orthorhombic Ac2AgAu3 (Pmm2) | r2SCAN meta-GGA | interband imaginary permittivity ε″ at 0.5 eV: 49 | interband imaginary permittivity ε″ at 0.75 eV: 46 | interband imaginary permittivity ε″ at 1 eV: 36 | interband imaginary permittivity ε″ at 1.25 eV: 31 | interband imaginary permittivity ε″ at 1.5 eV: 26 | interband imaginary permittivity ε″ at 2 eV: 8.9
tetragonal WAlGe (I4mm) | r2SCAN meta-GGA | interband imaginary permittivity ε″ at 0.5 eV: 2.8 | interband imaginary permittivity ε″ at 0.75 eV: 17 | interband imaginary permittivity ε″ at 1 eV: 29 | interband imaginary permittivity ε″ at 1.25 eV: 22 | interband imaginary permittivity ε″ at 1.5 eV: 16 | interband imaginary permittivity ε″ at 2 eV: 10
tetragonal Ca2Pd3GaAl4 (P-4m2) | r2SCAN meta-GGA | interband imaginary permittivity ε″ at 0.5 eV: 92 | interband imaginary permittivity ε″ at 0.75 eV: 50 | interband imaginary permittivity ε″ at 1 eV: 41 | interband imaginary permittivity ε″ at 1.25 eV: 28 | interband imaginary permittivity ε″ at 1.5 eV: 18 | interband imaginary permittivity ε″ at 2 eV: 12
orthorhombic BaPt2B (Ima2) | r2SCAN meta-GGA | interband imaginary permittivity ε″ at 0.5 eV: 42 | interband imaginary permittivity ε″ at 0.75 eV: 21 | interband imaginary permittivity ε″ at 1 eV: 14 | interband imaginary permittivity ε″ at 1.25 eV: 23 | interband imaginary permittivity ε″ at 1.5 eV: 18 | interband imaginary permittivity ε″ at 2 eV: 14
orthorhombic Y4PtGa3 (Pmm2) | r2SCAN meta-GGA | interband imaginary permittivity ε″ at 3 eV: 8.2 | interband imaginary permittivity ε″ at 5 eV: 9.0
tetragonal Ba4HgIn (P4/mmm) | r2SCAN meta-GGA | interband imaginary permittivity ε″ at 3 eV: 4.9 | interband imaginary permittivity ε″ at 5 eV: 2.8
HoRuB4 (Pbam) | r2SCAN meta-GGA | interband imaginary permittivity ε″ at 0.5 eV: 34 | interband imaginary permittivity ε″ at 0.75 eV: 22 | interband imaginary permittivity ε″ at 1 eV: 19 | interband imaginary permittivity ε″ at 1.25 eV: 17 | interband imaginary permittivity ε″ at 1.5 eV: 14 | interband imaginary permittivity ε″ at 2 eV: 14
orthorhombic Zr3SnS (Pnma) | r2SCAN meta-GGA | interband imaginary permittivity ε″ at 0.5 eV: 68 | interband imaginary permittivity ε″ at 0.75 eV: 52 | interband imaginary permittivity ε″ at 1 eV: 37 | interband imaginary permittivity ε″ at 1.25 eV: 31 | interband imaginary permittivity ε″ at 1.5 eV: 26 | interband imaginary permittivity ε″ at 2 eV: 20